C3H8O6P2Zn (space group No. 14); r2SCAN+rVV10; shortest H–O bond length 0.99 Å; shortest H–C bond length 1.09 Å; shortest P–O bond length 1.51 Å; shortest Zn–O bond length 1.91 Å
Na2TlIrCl8 (sodium thallium iridium chloride) (space group No. 10); r2SCAN+rVV10; shortest Ir–Cl bond length 2.34 Å; shortest Tl–Cl bond length 2.54 Å; shortest Na–Cl bond length 2.67 Å
AuTa2F12 (space group P-1); r2SCAN+rVV10; shortest Ta–F bond length 1.84 Å; shortest Au–F bond length 2.11 Å
C8H8N2O3 (space group P-1); r2SCAN+rVV10; shortest H–O bond length 0.98 Å; shortest H–N bond length 1.04 Å; shortest C–H bond length 1.08 Å; shortest C–O bond length 1.25 Å; shortest C–N bond length 1.33 Å
Rb2PbMgBr6 (rubidium lead magnesium bromide) (space group No. 14); r2SCAN+rVV10; shortest Mg–Br bond length 2.67 Å; shortest Pb–Br bond length 2.99 Å; shortest Rb–Br bond length 3.39 Å
Ca-Cu-Zn compound CaCuZn (space group No. 12); DFT-r2SCAN; NN Cu–Cu separation 2.53 Å; shortest Cu–Zn bond length 2.53 Å; shortest Ca–Cu bond length 3.00 Å
BaYCuCoO5 (space group No. 129); r2SCAN+U; shortest Co–O bond length 1.79 Å; shortest Cu–O bond length 1.96 Å; shortest Y–O bond length 2.40 Å; shortest Ba–O bond length 2.74 Å
Na2Ag2HgCl6 (space group C2/m); r2SCAN+rVV10; shortest Hg–Cl bond length 2.60 Å; shortest Ag–Cl bond length 2.68 Å; shortest Na–Cl bond length 2.75 Å
YSc2Ni4Si4 (space group Immm); DFT-r2SCAN; shortest Ni–Si bond length 2.34 Å; NN Si–Si separation 2.38 Å; shortest Sc–Si bond length 2.71 Å; shortest Y–Si bond length 2.84 Å
Al2SnSe4 (space group I4/m); r2SCAN+rVV10; shortest Al–Se bond length 2.40 Å; shortest Sn–Se bond length 3.01 Å
Mg5PdPt4 (space group P4/mmm); DFT-r2SCAN; shortest Mg–Pt bond length 2.72 Å; shortest Mg–Pd bond length 2.74 Å
Ba-Au-Zn-Ga compound Ba2Au3Zn4Ga (space group No. 115); DFT-r2SCAN; shortest Au–Zn bond length 2.64 Å; shortest Zn–Ga bond length 2.64 Å; shortest Ba–Zn bond length 3.50 Å
Tl3Cr2Cl9 (thallium chromium chloride) (space group No. 194); r2SCAN+U+rVV10; shortest Cr–Cl bond length 2.29 Å; shortest Tl–Cl bond length 3.25 Å
BaY2S4 (space group Cmcm); r2SCAN+rVV10; shortest Y–S bond length 2.65 Å; shortest Ba–S bond length 3.06 Å
Sr5Mg18Si13 (strontium magnesium silicide) (space group No. 189); DFT-r2SCAN; NN Si–Si separation 2.39 Å; shortest Mg–Si bond length 2.67 Å; shortest Sr–Si bond length 3.28 Å
Ra2MgTeO6 (space group No. 225); DFT-r2SCAN; shortest Te–O bond length 1.95 Å; shortest Mg–O bond length 2.19 Å; shortest Ra–O bond length 2.93 Å
CeCrOSe2 (space group No. 12); DFT-r2SCAN; shortest Cr–O bond length 2.00 Å; shortest Ce–O bond length 2.35 Å; shortest Cr–Se bond length 2.55 Å
Ba4Bi3CuO12 (barium bismuth copper oxide) (space group No. 139); r2SCAN+U; shortest Bi–O bond length 2.07 Å; shortest Cu–O bond length 2.07 Å; shortest Ba–O bond length 3.00 Å
Sr-Au-Zn-Al compound SrAu4Zn2Al (space group No. 166); DFT-r2SCAN; shortest Au–Zn bond length 2.60 Å; shortest Au–Al bond length 2.61 Å; shortest Sr–Au bond length 3.26 Å
Ta4BC2 (space group No. 63); DFT-r2SCAN; shortest Ta–C bond length 2.13 Å; shortest Ta–B bond length 2.28 Å
La-Ag-Ga compound La3Ag2Ga7 (space group No. 166); DFT-r2SCAN; shortest Ag–Ga bond length 2.69 Å; NN Ga–Ga separation 2.72 Å; shortest La–Ga bond length 3.24 Å; shortest La–Ag bond length 3.28 Å
La-Y-Al compound LaYAl2 (space group No. 44); DFT-r2SCAN; NN Al–Al separation 2.65 Å; shortest Y–Al bond length 3.19 Å; shortest La–Al bond length 3.22 Å
Pt-Cd compound Pt3Cd (space group No. 221); DFT-r2SCAN; shortest Pt–Cd bond length 2.83 Å; NN Pt–Pt separation 2.83 Å
La-Y-Cu-Ga compound LaY2Cu4Ga2 (space group No. 12); DFT-r2SCAN; shortest Cu–Ga bond length 2.51 Å; shortest Y–Cu bond length 2.90 Å; shortest La–Cu bond length 2.96 Å
Sr2Ni2Zn (space group R-3m); r2SCAN+rVV10; shortest Ni–Zn bond length 2.42 Å; shortest Sr–Ni bond length 2.80 Å
K6NiCl8 (potassium nickel chloride) (space group No. 225); r2SCAN+U+rVV10; shortest Ni–Cl bond length 2.48 Å; shortest K–Cl bond length 3.06 Å
HfZr2O (space group Pnna); DFT-r2SCAN; shortest Hf–O bond length 2.25 Å; shortest Zr–O bond length 2.28 Å
CsNa4Au3F12 (cesium sodium gold fluoride) (space group No. 204); DFT-r2SCAN; shortest Au–F bond length 2.05 Å; shortest Na–F bond length 2.30 Å; shortest Cs–F bond length 3.07 Å
TlBe2VF8 (thallium beryllium vanadium fluoride) (space group No. 148); r2SCAN+U; shortest Be–F bond length 1.49 Å; shortest V–F bond length 1.94 Å; shortest Tl–F bond length 2.90 Å
Rb2Rh2USe6 (space group C2/m); r2SCAN+rVV10; shortest Rh–Se bond length 2.52 Å; shortest U–Se bond length 2.81 Å; shortest Rb–Se bond length 3.36 Å
La-Co-Au compound La2CoAu (space group No. 38); DFT-r2SCAN; shortest La–Co bond length 2.26 Å; shortest Co–Au bond length 2.99 Å; shortest La–Au bond length 3.01 Å
TlFe2AuI8 (thallium iron gold iodide) (space group No. 12); r2SCAN+U+rVV10; shortest Fe–I bond length 2.54 Å; shortest Au–I bond length 2.73 Å; shortest Tl–I bond length 3.41 Å